Simulation summary

amorphous SiO2 with a surface OH density of 4.1 nm⁻², band of the bend of OH bonded to Si (the highest in wavenumber of 3 such; one mode per cell) at the reacting site before the step O-H* + SiMe2(NMe2)2 → O-SiMe(NMe2)2* + CH4, cell covering 1.5 square nanometres
functional: DFT (PBEsol)
remark: not checked against measurements; one small patch, and a learned potential made the glass
infrared intensity (per cell, field normal to the surface): 21 km/mol

H-terminated Si(100)-(2×1) (one H per dimer atom), band of the antisymmetric C-H stretch of CH3 bonded to C (2 modes per cell) at the reacting site after the step Si-H* + Hf(NEtMe)4 → Si-NEtMe* + HfH(NEtMe)3, cell covering 1.2 square nanometres
functional: DFT (PBEsol)
remark: not checked against measurements; the product may have lower forms
infrared intensity (per cell, field normal to the surface): 6.4 km/mol

β-Si3N4(0001) with 6.0 NH2 and 6.0 NH per nm², band of the Si-N stretch of NH2 bonded to Si (mixed with the motion of the slab's own bonds; 5 modes per cell) at the reacting site before the step Mo(CO)6 → Mo(CO)5* + CO, 1.5 nm² cell
functional: rev-vdW-DF2
remark: not checked against measurements
infrared intensity (per cell, field normal to the surface): 96 km/mol

amorphous InGaZnO4 with a surface OH density of 6.9 nm⁻², band of the bend of OH bonded to Hf and In (the lower in wavenumber of 2 such; one mode per cell) at the reacting site before the step O-H* + O-HfCl3* → (O)2HfCl2* + HCl (earlier: HfCl4 binds at O-H and loses Cl as HCl), cell covering 1.2 square nanometres
functional: r2SCAN+rVV10
remark: not checked against measurements; one small patch, and a learned potential made the glass
infrared intensity (per cell, field normal to the surface): 58 km/mol

clean Ru(0001), band of the C-H stretch of CH bonded to two C and two Ru (one mode per cell) at the reacting site after the step RuCp2 → Ru(C5H5)* + C5H5*, cell covering 1.0 square nanometres
functional: rev-vdW-DF2
remark: not checked against measurements; the product may have lower forms
infrared intensity (per cell, field normal to the surface): 0.0 km/mol

clean Mo(110), band of the antisymmetric C-H stretch of CH3 bonded to three Mo (the higher in wavenumber of 2 such; one mode per cell) at the reacting site after the step NMe2* → NMe* + CH3* (earlier: NMe2 is adsorbed alone), cell covering 1.1 square nanometres
functional: rev-vdW-DF2
remark: not checked against measurements; the product may have lower forms
infrared intensity (per cell, field normal to the surface): 0.4 km/mol